{"compound": "Sc4Zn3Al", "space_group": "R-3m", "method": "PET-MAD-S 1.6 (machine-learned potential)", "V/N [Å³ per atom]": 18.8}